According to r2SCAN + harmonic transition-state theory, B hopping between interstitial positions in Nb₄N₃ in I4/mmm (B displaces a lattice N atom and takes its site en route, slowest direction [001]) (remark: not checked against measurements; a lower path may have been missed) has a common logarithm of the diffusion constant in m² s⁻¹ at 100 °C of -67.3, a common logarithm of the diffusion constant in m² s⁻¹ at 400 °C of -39.4, a common logarithm of the diffusion constant in m² s⁻¹ at 800 °C of -26.4, an activation energy for diffusion from the Arrhenius slope at 400 °C of 4.64 eV and a base-10 logarithm of the Arrhenius prefactor for diffusion in m²/s at 400 °C of -4.6.
According to PBEsol + harmonic transition-state theory on rescaled r2SCAN geometries and vibrations, Ar hopping between interstitial positions in TiSi₂ in Cmcm (Ar displaces a lattice Si atom and takes its site en route, slowest direction [010]) (remark: not checked against measurements; the lowest interstitial has a host atom off its site, which may take a high barrier to reach; the small cell strains the interstitial, raising its energy; the small cell strains the saddle, raising its energy; the barrier within one plane is at rougher settings; one saddle of the network is mostly a move of host atoms, with an assumed prefactor; one hop wasn't confirmed by a DFT saddle, so a barrier may be higher; a lower path may have been missed; most of the impurity would be trapped at vacancies, so a measured diffusivity would be lower; reaching this path from the most stable site may cost more) has a common logarithm of the diffusion constant in m² s⁻¹ at 100 °C of -29.1, a common logarithm of the diffusion constant in m² s⁻¹ at 400 °C of -19.1, a common logarithm of the diffusion constant in m² s⁻¹ at 800 °C of -14.6, an activation energy for diffusion from the Arrhenius slope at 400 °C of 1.65 eV and a base-10 logarithm of the Arrhenius prefactor for diffusion in m²/s at 400 °C of -6.8.
At the r2SCAN+rVV10 + harmonic transition-state theory on rescaled r2SCAN geometries and vibrations level, S hopping between interstitial positions in RuO₂ in P4₂/mnm (highest-D direction, nearly independent of orientation) (remark: not checked against measurements; run without spin, though r2SCAN would give the crystal moments; a lower path may have been missed; most of the impurity would be trapped at vacancies, so a measured diffusivity would be lower) shows a common logarithm of the diffusion constant in m² s⁻¹ at 100 °C of -27.9, a common logarithm of the diffusion constant in m² s⁻¹ at 400 °C of -18.3, a common logarithm of the diffusion constant in m² s⁻¹ at 800 °C of -13.8, an activation energy for diffusion from the Arrhenius slope at 400 °C of 1.60 eV and a base-10 logarithm of the Arrhenius prefactor for diffusion in m²/s at 400 °C of -6.3.
According to PBEsol + harmonic transition-state theory on rescaled r2SCAN geometries and vibrations, S hopping between interstitial positions in IrO₂ in P4₂/mnm (ground state S_O with the O atom pushed out, slow direction lying in (001)) (remark: not checked against measurements; most of the impurity would be trapped at vacancies, so a measured diffusivity would be lower) has a common logarithm of the diffusion constant in m² s⁻¹ at 100 °C of -36.5, a common logarithm of the diffusion constant in m² s⁻¹ at 400 °C of -22.9, a common logarithm of the diffusion constant in m² s⁻¹ at 800 °C of -16.5, an activation energy for diffusion from the Arrhenius slope at 400 °C of 2.27 eV and a base-10 logarithm of the Arrhenius prefactor for diffusion in m²/s at 400 °C of -5.9.
According to RPBE + harmonic transition-state theory on rescaled r2SCAN geometries and vibrations, P migration by the interstitial mechanism in MoN in Pnma (at rest P takes a site of N and pushes that atom out, in the slowest direction, along [100]) (remark: not checked against measurements; the small cell strains the interstitial, raising its energy; the small cell strains the saddle, raising its energy; one saddle of the network is mostly a move of host atoms, with an assumed prefactor; a lower path may have been missed; most of the impurity would be trapped at vacancies, so a measured diffusivity would be lower; reaching this path from the most stable site may cost more) has a common logarithm of the diffusion constant in m² s⁻¹ at 100 °C of -57.6, a common logarithm of the diffusion constant in m² s⁻¹ at 400 °C of -34.8, a common logarithm of the diffusion constant in m² s⁻¹ at 800 °C of -24.2, an activation energy for diffusion from the Arrhenius slope at 400 °C of 3.79 eV and a base-10 logarithm of the Arrhenius prefactor for diffusion in m²/s at 400 °C of -6.4.
According to PBEsol + harmonic transition-state theory on rescaled r2SCAN geometries and vibrations, an additional O atom in a-Zr₄₁Si₁₁N₄₈ (average over simulation cells, without tunneling correction) (remark: not checked against measurements; a most stable site has a host atom moved to another place, and a lower one may have been missed; the glass itself settled at a site, which makes this unsure; leaves out a cell with no converged saddle; for H in metallic glasses such barriers are mostly above the measured ones; a learned potential made the glass; may be off by several orders of magnitude) has a log10 diff. coeff. (m²/s) at 25 °C of -48.3, a log10 diff. coeff. (m²/s) at 100 °C of -39.9 and a log10 diff. coeff. (m²/s) at 400 °C of -25.0.
At the r2SCAN + harmonic transition-state theory level, F hopping between interstitial positions in Ti₂AlN in P6₃/mmc (direction of minimum diffusion coefficient: [001]) (remark: not checked against measurements; one saddle of the network is mostly a move of host atoms, with an assumed prefactor) shows a common logarithm of the diffusion constant in m² s⁻¹ at 100 °C of -76.5, a common logarithm of the diffusion constant in m² s⁻¹ at 400 °C of -44.8, a common logarithm of the diffusion constant in m² s⁻¹ at 800 °C of -30.1, an activation energy for diffusion from the Arrhenius slope at 400 °C of 5.27 eV and a base-10 logarithm of the Arrhenius prefactor for diffusion in m²/s at 400 °C of -5.3.
According to PBEsol + harmonic transition-state theory on rescaled r2SCAN geometries and vibrations, He hopping between interstitial positions in Al in Fm3̄m (remark: not checked against measurements; rough, as the barrier is comparable to kT; most of the impurity would be trapped at vacancies, so a measured diffusivity would be lower) has a common logarithm of the diffusion constant in m² s⁻¹ at 100 °C of -8.1, a common logarithm of the diffusion constant in m² s⁻¹ at 400 °C of -7.2, a common logarithm of the diffusion constant in m² s⁻¹ at 800 °C of -6.9, an activation energy for diffusion from the Arrhenius slope at 400 °C of 0.13 eV and a base-10 logarithm of the Arrhenius prefactor for diffusion in m²/s at 400 °C of -6.3.